Calculated properties

| compound | space group | case | functional | result |
|---|---|---|---|---|
| TaNb2CN2 | Cm | - | r²SCAN-L | density of states within about 0.2 eV of the Fermi energy 0.482 states/eV per atom |
| Co1 Ni1 Zr2 | No. 11 | biaxially strained by +1% in the (001) plane | SCAN+rVV10 | density of states within about 0.2 eV of the Fermi energy 0.808 states/eV per atom |
| C1 Nb2 | No. 136 | - | LDA | density of states within about 0.2 eV of the Fermi energy 0.513 states/eV per atom |
| Cu1 Rh1 Ti1 | No. 15 | - | rev-vdW-DF2 | density of states within about 0.2 eV of the Fermi energy 0.508 states/eV per atom |
| Ag3 Ca2 | No. 71 | - | r2SCAN | density of states within about 0.2 eV of the Fermi energy 0.457 states/eV per atom; isotropically averaged Drude plasma energy 5.363 eV; ⟨ρλ⟩ (orientational average) 13.50 10⁻¹⁶ Ω m² |
| YNiCuSi2 | I-4m2 | - | TM | density of states within about 0.2 eV of the Fermi energy 0.383 states/eV per atom |
| S1 Zr1 | No. 129 | - | WC | density of states within about 0.2 eV of the Fermi energy 0.666 states/eV per atom |
| N2 V1 Y1 | No. 166 | - | HSE06 | density of states within about 0.2 eV of the Fermi energy 0.168 states/eV per atom; Fermi-surface average of v_F 2.884 10⁵ m/s; arithmetic mean of the Voigt and Reuss shear moduli 151.2 GPa; VRH Young's modulus 368.1 GPa; second-order elastic constant C11 376.6 GPa; second-order elastic constant C12 123.5 GPa |